* bare TiN(100) substrate compared with an amorphous Si$_3$N$_4$ substrate exposing 4.3 NH$_2$ and 4.3 NH sites per nm², initial uptake of tricarbonyl(trimethylenemethane)ruthenium after the inhibitor methanethiol (100 Pa; a layer with a one-molecule gap in each cell wherever it stays), precursor pressure at the surface 10 Pa: transition-state theory on optB88-vdW//r²SCAN+rVV10 (no better than guessing on published processes) (remark: r2SCAN+rVV10 missed its lab check on sticking probabilities; first steps on ideal surfaces, not a film's selectivity; one patch of a glass that a learned potential made; the limits are for a further step that takes 1 s or no time; the slab has a lower form; this approach missed its lab check on selectivity; uptake on TiN(100) is rough) lower limit of lg(r_TiN(100)/r_Si$_3$N$_4$) at 150 °C -15.4, lower limit of lg(r_TiN(100)/r_Si$_3$N$_4$) at 250 °C -12.8, lower limit of lg(r_TiN(100)/r_Si$_3$N$_4$) at 350 °C -11.0, upper end of the estimated range of log10 of the TiN(100)-to-Si$_3$N$_4$ uptake rate ratio at 150 °C -10.5, upper end of the estimated range of log10 of the TiN(100)-to-Si$_3$N$_4$ uptake rate ratio at 250 °C -7.5, upper end of the estimated range of log10 of the TiN(100)-to-Si$_3$N$_4$ uptake rate ratio at 350 °C -6.6